Calculated properties

Crystal & Space group & Case & Theory & Remark & Isotropic component of the ⁹¹Zr hyperfine tensor [MHz] \\
\hline
monoclinic ZrO2 & P2_1/c & defect pair of an O-site vacancy and a Ta-for-Zr substitution, charge 0, spin 1/2, on the O site with 4 Zr at a mean 2.21 Å, about C1 symmetry, nucleus: Zr with 6 O at 2.04 to 2.31 Å, 3.32 Å from the atom with the most spin & DD-PBE0 on HSE06 geometries & hardly checked against measurements for such a metal; the isotropic part is numerically unsure by about 3 MHz; the isotropic part lacks core polarization & 8.03 \\